Calculated properties

* iron(II) chromite (space group I4₁/amd): r²SCAN+U frequency of the highest phonon mode 686 cm^-1, ⟨ω_ph⟩ 395 cm^-1, Debye temperature Θ_D based on the mean phonon frequency ⟨ω⟩ 758 K, largest phonon band gap 0 cm^-1, ZPVE 73.5 meV/atom, isochoric specific heat capacity (298 K) 0.570 J/(g K); vs expt.: FeCr2O4 (spinel, Fd-3m): Debye temperature 371 K (single crystal, from elastic constants, from single-crystal elastic constants, apparently counted per formula unit rather than per atom)